First-principles data

CsCl-type CoSi (space group Pm-3m), (110) surface, ending in CoSi over CoSi by r2SCAN -> m_loc of the uppermost Co sites 0.76 Bohr magnetons
Mg4P6N12S (space group I-43m), S vacancy by r2SCAN with HSE06 band edges (remark: further charges may be stable) -> (+2/+1) level relative to the valence band maximum 1.98 eV, (+2/+1) level's depth below the conduction band minimum 4.38 eV, (+1/0) level relative to the valence band maximum 2.69 eV, (+1/0) level's depth below the conduction band minimum 3.67 eV, (0/-1) level relative to the valence band maximum 5.40 eV, (0/-1) level's depth below the conduction band minimum 0.96 eV
ordered Cd0.5Zn0.5SiAs2 (space group I-4), neutral missing Cd atom (v_Cd), Cd-rich by r2SCAN -> E_form 2.5 eV
N12OP6Zn4 (space group I-43m), antisite N on the Zn sublattice (N_Zn) by HSE06 -> (-1/-2) level relative to the valence band maximum 3.62 eV, (-1/-2) level's depth below the conduction band minimum 1.02 eV, (-2/-3) level relative to the valence band maximum 4.53 eV, (-2/-3) level's depth below the conduction band minimum 0.11 eV
Cu1.083Ag1.917PSe4 (space group Pmn21), random solid solution by HSE06 -> calculated band gap 1.3 eV
Cu2HgSiTe2Se2 (space group C2), (001) surface, ending in half a plane of Hg over Te, from the bulk band edges by HSE06 -> VBM depth below vacuum 5.0 eV
Bi4F13K (space group I-4), F interstitial (F_i) by DD-RSH-CAM -> (+1/0) level relative to the valence band maximum 2.36 eV, (+1/0) level's depth below the conduction band minimum 6.28 eV, (0/-1) level relative to the valence band maximum 2.81 eV, (0/-1) level's depth below the conduction band minimum 5.84 eV
Al2La4O9 (space group P21/c), interstitial H (H_i) by DD-RSH-CAM -> (+1/-1) level relative to the valence band maximum 4.94 eV, (+1/-1) level's depth below the conduction band minimum 2.26 eV